DFT results

copper niobium bromide (CuNbBr₆) in R3̄ | r2SCAN+D4, harmonic | frequency of the lowest-lying optic mode at the Brillouin-zone centre (r²SCAN, imaginary taken as negative): 21 cm⁻¹ | frequency of the top phonon branch at Γ at the r2SCAN level, ignoring LO-TO splitting: 222 cm⁻¹ | lowest cell-doubling phonon frequency (r2SCAN, negative if imaginary): 32 cm⁻¹ | wavenumber of the largest imaginary mode at the r²SCAN level (written as negative, 0 if absent): 0 cm⁻¹ | maximum phonon frequency (r2SCAN): 271 cm⁻¹ | ⟨ω_ph⟩ (r2SCAN): 114 cm⁻¹
BeB₂O₄ in Cc | r2SCAN, harmonic | frequency of the lowest-lying optic mode at the Brillouin-zone centre (r²SCAN, imaginary taken as negative): 229 cm⁻¹ | frequency of the top phonon branch at Γ at the r2SCAN level, ignoring LO-TO splitting: 1235 cm⁻¹ | lowest cell-doubling phonon frequency (r2SCAN, negative if imaginary): 167 cm⁻¹ | wavenumber of the largest imaginary mode at the r²SCAN level (written as negative, 0 if absent): 0 cm⁻¹ | maximum phonon frequency (r2SCAN): 1314 cm⁻¹ | ⟨ω_ph⟩ (r2SCAN): 703 cm⁻¹